Within r2SCAN-D4//ωB97X-D3(BJ), gaseous Mo(NMe2)3 (name: tris(dimethylamido)molybdenum) is found to have an electronic energy of the doublet relative to the quartet of 0.53 eV.
Within LDA, layered hexagonal GaN alloyed with Zn and Ta (4.17% and 2.08% of the cation sublattice, respectively), flat layers imposed (cell and ions relaxed to zero stress, single Ga45Zn2TaN48 SQS cell) (remark: not checked against measurements) is found to have a lattice constant a of 3.285 Å and a lattice constant c of 4.686 Å.